[PBEsol with a finer k-mesh on r2SCAN+rVV10 geometries] shorted metal-ferroelectric-metal structure of Pca2_1 HfO2(001) with Hf-terminated HfN(111) as top and bottom electrodes, tFE = 8 cation layers, B1-HfN strained to the FE lattice, abrupt monodomain model, P vs. cubic fluorite (remark: the same calculation in r2SCAN+rVV10 missed its lab check; the electrode is strained by up to 5.8%; includes any change in the interface's bonding): change in electron Schottky barrier height on polarization reversal (P away from minus toward the electrode) = -0.70 eV
[r2SCAN+rVV10//rev-vdW-DF2] reaction NiCp(NO)(g) + 5 O2(g) → Ni(s) + 5 CO2(g) + 3/2 H2(g) + 1/2 N2(g) + H2O(g) (remark: this method missed its lab check, putting depositions too far uphill): ΔE_elec of reaction = -22.61 eV, reaction free energy at 200 °C with each gas at 1 bar = -23.81 eV, reaction free energy at 300 °C with each gas at 1 bar = -24.03 eV, reaction free energy at 400 °C with each gas at 1 bar = -24.26 eV
[r2SCAN+rVV10 on rescaled r2SCAN geometries] Ru-Al compound Ru2Al3 [I4/mmm], Br(i) defect, ground-state site, Br next to 2 Al and 4 Ru, Al displaced from lattice positions, reference Br2(g) (remark: not checked against measurements; the small cell strains the interstitial, raising its energy): dissolution energy neglecting zero-point vibrations = 6.14 eV, dissolution energy with r2SCAN zero-point correction = 6.18 eV
[DFT-HSE06] cubic yttrium(III) oxide [Ia-3], (Ca(Y)–F(O)) defect complex, charge -1, spin 1/2, on the Y site with 6 O at a mean 2.28 Å, about C1 symmetry, nucleus: Y with 5 O at 2.22 to 2.33 Å and 1 F at 2.42 Å, 4.0 Å from the atom with the most spin: Voronoi spin population of the atom = 0.135 electrons, s-projected spin magnetization within the atom's PAW sphere = 0.008 electrons, p contribution to the site's PAW-sphere spin magnetisation = 0.026 electrons, integrated d spin density inside the atomic PAW sphere = 0.058 electrons, f-orbital spin population in the atom's PAW sphere = 0.004 electrons
[DFT-r2SCAN] N dangling bond (back-bonded to two Si atoms) with added F near the Si3N4/Si(001) interface, 0.4 Å from interface 1 on the amorphous Si3N4 side (remark: one site in one model; the defect moves or rebonds away from this site; the site was built around H, so may be tight; a lower structure may be missing; its depth differs with its charge; not checked against measurements): F binding energy (positive if bound) relative to interstitial F 4.5 Å into amorphous Si3N4, Fermi level at the VBM of Si = -2.32 eV, binding energy of F referenced to interstitial F (4.5 Å into the amorphous Si3N4), Fermi energy at mid-gap of Si, positive = bound = -2.73 eV, F binding energy (positive if bound) relative to interstitial F 4.5 Å into amorphous Si3N4, Fermi level at the CBM of Si = -3.49 eV
[optB88-vdW on rev-vdW-DF2 geometries] α-quartz SiO2(10-10) with 7.6 vicinal silanols per nm², ordered monolayer of the aminosilane C8H21NSi (O-H* + R-SiMe2(NMe2) → O-SiMe2R* + HNMe2, R = butyl), 2.55 molecules per nm², 2 per cell (remark: this kind of calculation missed its lab check; such changes were mostly too negative): WF shift vs. uncoated substrate (flat-band vacuum-level step) = -1.11 eV
[RPBE//rev-vdW-DF2] elementary step CO2* → CO* + O* on O-covered Rh(211) with 7.5 preadsorbed O atoms per nm², simulation cell of 1.07 nm² in the surface plane (remark: the barrier may be too high, as the path starts above the reactants' lowest state; the layer rearranges into a higher form than its reference, and a lower one may exist; it binds differently on the clean surface): change in apparent activation energy relative to the clean surface, both measured from the gas phase = 0.86 eV
[r2SCAN+rVV10] lone scandium atom on a free-standing one-layer 1T-TiS2 membrane with two S vacancies, one in each face and as near each other as possible (remark: not checked against measurements; the empty opening is metastable; assumes that the spin changes freely; at its deepest site the atom has taken the place of one Ti, which it pushed off): out-of-plane migration barrier through the layer, starting at the deepest site = 1.27 eV
[HSE06+D3(BJ)] V_Mo in the near-interface region of amorphous HfO2 on a MoS2 monolayer, monolayer MoS2 side of interface 2, 3.1 Å in, site with 6 S neighbours (remark: one site in one model; a metastable level; the carrier is trapped on other atoms nearby; this method missed its lab check): vertical 0 → -1 transition level above the valence band maximum of monolayer MoS2 = 1.12 eV, E_rel (q: 0 → -1, after the vertical transition) = 0.22 eV, vertical -1 → 0 transition level above the valence band maximum of monolayer MoS2 = 0.72 eV, E_rel (q: -1 → 0, after the vertical transition) = 0.18 eV, mass-weighted atomic displacement on charge capture or emission, ΔQ (0/-1) = 1.5 amu^½ Å
[PBEsol ΔSCF on r2SCAN+rVV10 geometries] bare Mo(110), C atom (in C2H6FSi; bonded to 3 H and Si) of reacted SiMe3F (split into C2H6FSi (on Mo) and CH3 (on Mo)), coverage 0.89 per nm² (remark: not checked against measurements; other products may be lower): core-level C 1s binding-energy shift (relative to C bonded to 3 H and Si in gaseous SiMe3F, after adding the adsorbate-free surface's work function) = -1.11 eV
[optB88-vdW on rev-vdW-DF2 geometries] bare β-Ga2O3(010), ordered monolayer of the sulfonic acid C6H6O3S (R-SO3H → RSO3* + H*, R = phenyl, H* on a surface anion), 2.91 molecules per nm², 2 per cell (remark: this kind of calculation missed its lab check; such changes were mostly too negative): WF shift vs. uncoated substrate (flat-band vacuum-level step) = -0.85 eV
[HISS + transition-state theory with r2SCAN prefactors] low-density amorphous InGaZnO4 (mass density 5.24 g/cm³) containing an H_i defect, independent structural model 6 with 168 atoms (remark: a learned potential made the glass; the activation energy is too high, to judge by measurements): log10 of the diffusion prefactor in cm²/s (charge +1, 100 to 400 °C) = -1.5
[harmonic transition-state theory on optB88-vdW//rev-vdW-DF2] reaction Ir(EtCp)(chd)* → Ir(cyclo[CH2CHCHCHCHCH])(EtCp)* + H* on Ir(111), chd: 1,3-cyclohexadiene (remark: the same calculation in rev-vdW-DF2 missed its lab check on barriers; an adsorbate's ring lies on the surface, and has nearly left its metal): log10 of the site-normalized backward rate constant in s⁻¹ at unit coverages, 300 °C = -12.5
[HSE06 on r2SCAN geometries] amorphous indium gallium zinc oxide with an atomic ratio of In:Ga:Zn = 5:1:3, In atom (bonded to 6 O; 2.61 Å from the defect) at two interstitial H from a split H2 (charge 0; as one H on metal and a hydroxyl; the metals nearest to either H are Zn at 1.7 Å, Zn at 2.0 Å, In at 2.5 Å, In at 2.6 Å and In at 2.6 Å) (remark: such values missed their lab check, which had only other elements; a learned potential made the glass; the sign means little, as η is near 1): ¹¹⁵In NQCC (C_Q) = 171 MHz
[rev-vdW-DF2] Si3H8/Si-terminated NbSi2(10-12) with an Br precoverage of 6.5 nm⁻², simulation cell of 1.53 nm² in the surface plane (remark: this method missed its lab check on clean surfaces; the surface itself rearranges; an adsorbed state may be short-lived): adsorption energy E_ads (negative = bound) = -0.43 eV
[B3LYP-D4/C-PCM] the first intermediate in the aqueous oxidation of the Ge-Si bond of Ge(OH)F2-SiH3 (a cluster model of SiGe) by H2O2, 3 further explicit waters, etchant at 1 mol/L, multistep oxidation; at this point: with the bond broken and nothing in its place: d(Ge–Si) for the bond to the leaving group = 5.377 angstrom
[r2SCAN + T-matrix and Boltzmann transport] 4H-carborundum, Al(C) defect, 4H polytype, C(h) site, +4 charge state, 1 unpaired electron, off-site Al akin to an interstitial adjacent to a vacancy, 1×10^20 cm⁻³ defects, no phonon–carrier scattering, directional average (remark: this method missed its lab check on dopants that give free carriers; leaves out scattering by the defect's spin or reorientation; rough, as its electronic state depends on the k-points): phonon thermal conductivity at 300 K with the defect's mass mismatch but unchanged force constants = 373 W/(m K)
[BEEF-vdW on rev-vdW-DF2 geometries] clean RuO2(110) surface, ordered monolayer of the carboxylic acid C5H10O2 (R-COOH → RCOO* + H*, R = butyl, H* on a surface anion), areal density 3.4 nm⁻², 2-molecule supercell (remark: this kind of calculation missed its lab check; r2SCAN+rVV10's magnetism here may be an artefact; such changes were mostly too negative; without spin, though the layer may be magnetic): change in work function after coating (Δφ) = -0.66 eV
[HSE06 on r2SCAN geometries] indium gallium oxide (amorphous, 1 In per 2 Ga), O atom (bonded to 1 In and 2 Ga at 1.81 to 2.14 Å), defect-free quenched configuration #6 (remark: such values missed their lab check; a learned potential made the glass): nuclear quadrupole coupling constant C_Q of ¹⁷O = 5.37 MHz
[RPBE//rev-vdW-DF2] CH3 adsorbed on Si-terminated PtSi(011) (axes b < a < c) precovered with 15.8 Si per nm², 1.58 nm² cell (remark: the same calculation in rev-vdW-DF2 missed its lab check on clean surfaces; the surface itself rearranges; the layer rearranges into a lower form than its reference; the search may have missed a lower arrangement of the layer): adsorption energy E_ads (negative = bound) = -2.51 eV, E_ads − E_ads(clean surface), positive if weaker = 0.14 eV
[r2SCAN ΔSCF on r2SCAN+rVV10 geometries] Si0.5Ge0.5(100), with OH on each dimer's Si and H on its Ge, on alternate sides of the row, C atom (in CH3; bonded to 3 H, and to Si of the surface) of reacted AlMe3 (split into C2H7AlO (with OH from the slab, with no bond to the surface) and CH3 (on Si)), coverage 0.82 per nm² (remark: not checked against measurements; one random arrangement of the alloy; other products may be lower): C 1s binding energy shift relative to C bonded to 3 H and Al in gas-phase trimethylaluminum = -0.91 eV, initial-state C 1s binding-energy shift vs. C bound to 3 H and Al in gas-phase trimethylaluminum = 1.07 eV, screening contribution to the C 1s CLS relative to gas-phase trimethylaluminum (C bonded to 3 H and Al) = -1.98 eV
[DFT-PBEsol] Co_5/β-Si3N4(10-10) with surface NH2 and NH densities of 4.5 and 4.5 nm⁻², respectively, most stable configuration found, no reaction with the surface (remark: the same calculation in r2SCAN+rVV10 missed its lab check; may include a change of the surface itself; rests on an intact structure that is metastable against reacting with the surface): energy released per atom when isolated adatoms aggregate into the cluster (positive if exothermic) = 2.29 eV
[harmonic transition-state theory on r2SCAN+rVV10//rev-vdW-DF2] decomposition step of surface-bound cyclic C(CH3)CH2CH2CH2CH2 to cyclic C(CH3)CH2CH2CH2CH plus adsorbed H on Hf/N-terminated HfN(100) (remark: the same calculation in rev-vdW-DF2 missed its lab check on barriers): log10 kf(200 °C) in s⁻¹ = 1.1, log10 kf(300 °C) in s⁻¹ = 3.2, log10 kf(400 °C) in s⁻¹ = 4.8, log10 of the site-normalized backward rate constant in s⁻¹ at unit coverages, 300 °C = 1.3
[r2SCAN ΔSCF on r2SCAN+rVV10 geometries] hydroxylated (0001) surface of α-Al2O3 with a bridging OH density of 15.3 nm⁻², Al atom (in C2H6AlO; bonded to O and C, and to 2 O of the surface) of the adsorbed product of the step O-AlMe2* + H2O2 → O-AlMe(OMe)* + H2O (earlier: AlMe3 monomer binds at O-H and loses Me as CH4), surface coverage 0.73 nm⁻² (remark: its lab check passed, but had no case like this; its calibration, in a metal, may not carry over; the product may have lower forms): binding energy Eb of the aluminum 2p3/2 level with respect to the vacuum level of the surface without adsorbates (calibrated to one measured line) = 77.50 eV